Simulation summary

Zr4NO (space group I41md, No. 109) was studied in DFT-PBEsol, where its unit-cell parameter a equals 7.583 Å, its cell length c equals 6.525 Å, its crystallographic density Dx equals 6.991 g/cm^3, its mean nearest-neighbor separation equals 2.222 Å and its minimum distance between any two atoms equals 2.220 Å. A substitutional aluminum impurity at the silicon site (Al_{Si}) in alpha-SrSi2 (1 in 16) was studied in DFT (r2SCAN), where its unit-cell parameter a equals 6.564 Å, its average of the 3 shortest interatomic distances from the doping site equals 2.457 Å and its volume change per atom equals 0.920 %. Within DFT (r2SCAN), a substitutional mercury impurity at the gallium site (Hg_{Ga}) in GaAl5N3P3 (space group P3m1, No. 156) (1 in 4) is found to have a unit-cell parameter a of 3.466 Å, a cell length c of 17.33 Å, an average of the 4 shortest interatomic distances from the doping site of 2.431 Å and a volume change per atom of 0.352 %. Hf2Pd3In (space group P-3m1, No. 164) was studied in DFT (r2SCAN), where its unit-cell parameter a equals 4.646 Å and its cell length c equals 11.49 Å. A substitutional chlorine impurity at the carbon site (Cl_{C}) in MAX-phase Mo2GaC (1 in 8) was studied in DFT (r2SCAN), where its unit-cell parameter a equals 3.086 Å, its cell length c equals 13.25 Å, its average of the 6 shortest interatomic distances from the doping site equals 2.505 Å and its volume change per atom equals 3.225 %. Within DFT (r2SCAN), a substitutional chromium impurity at the aluminum site (Cr_{Al}) in cubic double perovskite Sr2AlTaO6 (1 in 4) is found to have a unit-cell parameter a of 7.822 Å, an average of the 6 shortest interatomic distances from the doping site of 1.953 Å and a volume change per atom of 1.079 %. A substitutional cobalt impurity at the ruthenium site (Co_{Ru}) in MgRu2B2 (space group P4/mbm, No. 127) (1 in 12) was studied in DFT (r2SCAN), where its unit-cell parameter a equals 6.059 Å, its cell length c equals 2.861 Å, its average of the 6 shortest interatomic distances from the doping site equals 2.213 Å and its volume change per atom equals -0.794 %. ScZrCoZn (space group F-43m) was studied in DFT (r2SCAN), where its unit-cell parameter a equals 6.458 Å. chalcopyrite CuAlSe2 was studied in hybrid DFT (HSE06), where its unit-cell parameter a equals 5.622 Å, its cell length c equals 11.02 Å, its crystallographic density Dx equals 4.736 g/cm^3, its mean nearest-neighbor separation equals 2.407 Å and its Cu–neighbour distance averaged over the 4 closest atoms equals 2.442 Å. In experiments on it, a = 5.617, c = 10.92 Å (chalcopyrite, 298 K) and the density is 4.69 g/cm³ (chalcopyrite, 298 K). Co8Ge5Si3 (space group R3) was studied in DFT (r2SCAN), where its unit-cell parameter a equals 6.360 Å and its cell length c equals 15.67 Å. LiCoSO4F (space group P-1, No. 2) was studied in DFT (r2SCAN), where its unit-cell parameter a equals 5.160 Å, its b equals 5.412 Å and its cell length c equals 7.197 Å. Within DFT (r2SCAN), Ba5Sr4 (space group I4/mmm) is found to have a unit-cell parameter a of 14.78 Å and a cell length c of 5.011 Å. Pb substituting for Nb in L12 NbRu3 (space group Pm-3m) (1 in 8) was studied in DFT (r2SCAN), where its unit-cell parameter a equals 3.885 Å, its average of the 12 shortest interatomic distances from the doping site equals 2.803 Å and its volume change per atom equals 1.059 %. Within r2SCAN+D3(BJ), TiNbTe (space group P4/nmm, No. 129) is found to have a unit-cell parameter a of 3.460 Å, a cell length c of 10.51 Å, a crystallographic density Dx of 7.084 g/cm^3, a mean nearest-neighbor separation of 2.825 Å and a Nb–neighbour distance averaged over the 14 closest atoms of 3.069 Å. Within DFT (r2SCAN), YSc2In3Te6 (space group C2/m, No. 12) is found to have a unit-cell parameter a of 7.467 Å, a b of 12.87 Å and a cell length c of 8.324 Å. Within DFT (r2SCAN), a substitutional zirconium impurity at the yttrium site (Zr_{Y}) (6-fold site) in Y3RuO7 (space group C2221, No. 20) (1 in 12) (remark: not the ground state) is found to have a unit-cell parameter a of 7.436 Å, a b of 10.39 Å, a cell length c of 7.313 Å, an average of the 6 shortest interatomic distances from the doping site of 2.154 Å and a volume change per atom of -0.627 %.